Simulation summary

CdSnAsBi in R3m / PBE / volume: 34.0 Å³/atom
Ba₂Pd₄PBi₃ in P4mm, tetragonal / PBE / density: 8.537 g/cm³ / mean distance to the nearest neighbour: 2.844 Å / lattice constant a: 4.538 Å / lattice constant c: 12.83 Å / mean distance from the Bi site to its 5 nearest neighbours: 2.882 Å